According to r2SCAN, hexagonal BaLaZn$_4$ in P6/mmm has a ρλ product along the least favorable axis of 41.1 ×10⁻¹⁶ Ω m².